We ran DFT (LDA) on an α-In2Se3-type monolayer of Ga2S3 in its polar form (the polar form is taken with its fourfold metal below and sixfold above, doped by two symmetric gates, carriers at 300 K, atoms held fixed) (remark: not checked against measurements; rough if the carriers fill a light pocket) and found that its Fermi level minus the valence band maximum with 10×10¹³ holes per cm² is -54 meV, its Fermi level minus the valence band maximum with 3×10¹³ holes per cm² is 3 meV, its Fermi level minus the valence band maximum with 1×10¹³ holes per cm² is 39 meV, its Fermi level minus the conduction band minimum with 1×10¹³ electrons per cm² is -15 meV and its Fermi level minus the conduction band minimum with 3×10¹³ electrons per cm² is 30 meV.